First-principles data

Crystal  Space group  System  Theory  Remark  Result
Ru substituting for Si at the coincidence interface of C54 TiSi₂(001) with Ti-terminated TiN(111)  -  replacing Si at a distance of 1.1 Å from the interface plane, one solute per 1.38 nm², 7:19 surface-cell ratio, relative rotation 4.2°, TiN under -3.1% and -3.6% strain, lattice constants a < b < c  r²SCAN  not checked against measurements; an idealized interface, with no sites tried inside the TiN; may depend strongly on the coverage; the host has moments that may be an artifact; the interface was relaxed in a higher electronic state  segregation energy from a substitutional site in bulk TiSi2 (negative if bound) -1.71 eV
formation of SiH₂ISiF₂I from SiH₂I₂ and SiF₂ via gas-phase insertion  -  -  transition-state theory with Eckart tunneling on PBE0-D3(BJ)//ωB97X-D3(BJ)  the same calculation in ωB97M-V missed its lab check on rates; may be far slower at low pressure  log10 of the rate constant in cm³ molecule⁻¹ s⁻¹ (100 °C, high-pressure limit) -19.0; log10 of the rate constant in cm³ molecule⁻¹ s⁻¹ (200 °C, high-pressure limit) -18.1; log10 of the rate constant in cm³ molecule⁻¹ s⁻¹ (300 °C, high-pressure limit) -17.4; log10 of the rate constant in cm³ molecule⁻¹ s⁻¹ (400 °C, high-pressure limit) -16.9
β-Si3N4  P63/m  Re on Si's site, charge +1, spin 1, about Cs symmetry, nucleus: N with 2 Si at 1.73 to 1.74 Å and 1 Re at 1.90 Å, 1.9 Å from the atom with the most spin, mean of 2 alike  DD-PBE0 on HSE06 geometries  -  isotropic ¹⁴N hyperfine coupling a -0.64 MHz; axial ¹⁴N hyperfine coupling b (A∥ = a + 2b) 2.98 MHz; quadrupole coupling eQVzz/h of ¹⁴N -1.72 MHz; net spin on the atom (in its Voronoi cell) 0.144 electrons
oxygen-vacancy–hydrogen complex near the interface of a-Al₂O₃-capped β-Ga₂O₃(2̄01)  -  3.3 Å inside β-phase Ga₂O₃ from interface #1  HSE06  one site in one model; not checked against measurements  binding energy (positive if bound) relative to a free H atom (charge +1 before and after) 3.55 eV; binding energy (positive if bound) relative to a free H atom (Fermi level at the CBM of β-Ga2O3) 2.22 eV
the intermediate in the aqueous oxidation of the Si-Si bond of SiH2F-SiH3 (a cluster model of silicon) by peracetic acid with HF  -  3 further explicit waters, etchant at 1 mol/L, its parts already together, multistep oxidation; at this point: adduct  B3LYP-D4/C-PCM  -  Si-Si distance (bond to the leaving group) 2.366 Å; Si-O distance (new bond) 1.971 Å; angle between the new bond and the bond to the leaving group 82 degrees
amorphous In-Ga-Zn oxide (In:Ga:Zn = 5:1:6)  -  O atom (bonded to 2 In and 1 Zn; 2.92 Å from the defect) at interstitial H (charge +1; as a hydroxyl; nearest metals Ga at 2.4 Å, In at 2.6 Å, Zn at 2.9 Å, In at 3.1 Å and In at 3.2 Å)  HSE06 on r2SCAN geometries  such values missed their lab check; a learned potential made the glass  quadrupole coupling C_Q of ¹⁷O 6.44 MHz
a shorted capacitor of polar (Pca21) Hf0.5Zr0.5O2 (001) between Ta-ended TaN(111) electrodes  -  8 cation planes thick, ordered alloy, rock-salt TaN strained to fit the film, abrupt single-domain model, polarization counted from cubic fluorite, with 1/2 N added for each outermost cation at its top interface  r2SCAN+rVV10  not checked against measurements; an electrode reconstructed  difference between the polarities in the two interfaces' mean electron barrier (polarized up minus down) -0.41 eV; energy difference between the polarities (polarized up minus down) 0.54 J/m²; voltage on the top electrode that makes both polarities equally stable (to first order) -0.46 V
monoclinic HfO₂(001) film on an amorphous SiO₂ substrate  -  O atom (bonded to 1 H at 0.97 Å and 2 Hf at 2.00 to 2.30 Å; bonded to the added H; 0.2 Å into the monoclinic HfO2 from the interface) at interstitial H (charge +1; 0.5 Å into the amorphous SiO2 from the interface) in a stack  HSE06 ΔSCF  atoms' shifts narrowly missed their lab check; one small model of the interface  core-level O 1s binding-energy shift (relative to the mean line inside the monoclinic HfO2 without the defect) 2.17 eV
monoclinic gallium oxide  -  S_O–Mg_Ga complex, charge 0, spin 1/2, on the O site with 3 Ga at a mean 1.91 Å and the Ga site with 6 O at a mean 2.00 Å, about C1 symmetry, nucleus: S with 2 Ga at 2.21 to 2.33 Å, 1 O at 2.49 Å and 1 Mg at 2.55 Å, part of the defect and with the most spin  HSE06  this charge is never the stable one  quadrupole coupling eQVzz/h of ³³S -31.0 MHz; field-gradient asymmetry η 0.47; net spin on the atom (in its Voronoi cell) 0.602 electrons; net s spin on the atom (in its PAW sphere) 0.020 electrons; net p spin on the atom (in its PAW sphere) 0.391 electrons; net d spin on the atom (in its PAW sphere) 0.002 electrons
gaseous W(CO)5(SMe2)⁻  -  doublet, in loosely held pieces, anion of: pentacarbonyl(dimethyl sulfide)tungsten  ωB97X-D3(BJ)  -  Hirshfeld charge on the W atom -0.04 e; Hirshfeld spin population on the W atom 0.33
gaseous Te(NHMe)(NEtMe)  -  name: (ethylmethylamido)(methylamido)tellurium  PBE0-D3(BJ)//ωB97X-D3(BJ)  not checked against measurements; the ion is at best metastable  adiabatic ionization energy 6.89 eV
a free-standing (0001) film of 7 cation layers cut from wurtzite (P63mc) AlN  -  2×2 cell, with 3 × (OH⁻ added on the positive face and H⁺ added on the negative face), doped with 1 La for Al per 33 Å² cell, dopants in the outermost cation layer at the polarization's negative face  r2SCAN+rVV10  not checked against measurements; includes a lasting rearrangement of the host  solution energy (taking up rock-salt LaN and giving off wurtzite AlN) 1.572 eV per La
hydroxylated (101) face of α-cristobalite SiO₂ with 4.9 OH nm⁻² present as single silanols  -  band of the Si-O stretch of OH bonded to Si (mixed with the motion of the slab's own bonds; bend of OH bonded to Si; the higher in wavenumber of 2 such; 2 modes per cell) at the reacting site after the step O-HfBr3* + H2O → O-HfBr2(OH)* + HBr (earlier: HfBr4 binds at O-H and loses Br as HBr), cell area 1.6 nm²  r2SCAN+rVV10  such values missed their lab check in r2SCAN+rVV10; the product may have lower forms  harmonic wavenumber of the band's lowest mode 949 cm-1; harmonic wavenumber of the band's highest mode 954 cm-1
monoclinic hafnium oxide  P2₁/c  Ta_Hf–Sn_Hf complex, M_tot = 0 μ_B at q = -1, M_tot = 1 μ_B at q = -2, metastable state at q = -1  DD-r2SCAN  such values missed their lab check  relaxation energy (charge -1, from the geometry of charge -2) 0.93 eV; Huang Rhys factor (charge -1, from the geometry of charge -2) 18; effective phonon energy (charge -1, along the -1/-2 configuration coordinate) 44 meV; relaxation energy (charge -2, from the geometry of charge -1) 0.91 eV; Huang Rhys factor (charge -2, from the geometry of charge -1) 18; effective phonon energy (charge -2, along the -1/-2 configuration coordinate) 42 meV
amorphous Al₂O₃ surface at a coverage of 7.2 OH per nm²  -  C atom (in a molecule with no bond to the surface; bonded to 2 H, C and Ru; one of 2 alike) of intact adsorbed (2,4-dimethylpentadienyl)(ethylcyclopentadienyl)ruthenium, adsorbate coverage of 0.90 per nm²  r2SCAN ΔSCF on r2SCAN+rVV10 geometries  not checked against measurements; one small patch, and a learned potential made the glass; the surface is metastable, as it has a lower form  core-level C 1s binding-energy shift (relative to C bonded to 2 H, C and Ru in gaseous Ru(EtCp)(dmpd)) -0.25 eV; initial-state part of the C 1s shift (relative to C bonded to 2 H, C and Ru in gaseous Ru(EtCp)(dmpd)) 0.43 eV; final-state (screening) part of the C 1s shift (relative to C bonded to 2 H, C and Ru in gaseous Ru(EtCp)(dmpd)) -0.68 eV
CH₃* on N(CH₃)₂-precovered Mo(321), 3.6 N(CH₃)₂ nm⁻²  -  surface cell area 1.11 nm²  optB88-vdW//rev-vdW-DF2  the same calculation in rev-vdW-DF2 missed its lab check on clean surfaces  adsorption energy (negative if bound) -2.21 eV; change in adsorption energy from the clean surface (positive if weaker) 0.55 eV